First-principles data

gaseous Ru(allyl)2, name: bis(allyl)ruthenium
functional: ωB97M-V//ωB97X-D3(BJ)
remark: a ground state's spin is unsure
singlet–triplet electronic energy gap (ET − ES): 0.09 eV

monoclinic indium gallium zinc oxide (InGaZnO4) in P2/m, no. 10, F–Si defect pair (F_i–Si_Ga), Ga and Zn ordered in rows, charge +1, spin 1/2, about C1 symmetry, nucleus: Ga with 5 O at 1.87 to 2.13 Å, 3.58 Å from the atom with the most spin
functional: DD-PBE0 on HSE06 geometries
remark: a lower, rearranged state exists
⁶⁹Ga quadrupole coupling constant: 7.17 MHz
∫(ρ↑ − ρ↓) dV over the atom's Voronoi cell: 0.002 electrons

the aqueous equilibrium [SnF2(H2O)] ⇌ [SnF2(OH)]⁻ + H⁺
functional: r²SCAN-D4/SMD//B3LYP-D4 with 12 explicit outer waters
remark: the same calculation in ωB97M-V/SMD missed its lab check; the method's mean absolute error on like measurements is 2.6 log units
pK_a at 25 °C: 4.0

SF6 on the bare AlN(10-10) surface, coverage 1.08 per nm², intact
functional: r²SCAN+rVV10
remark: not checked against measurements; at best metastable, as a reacted form is lower in r2SCAN+rVV10
Ead (negative values indicate attraction to the surface): -0.42 eV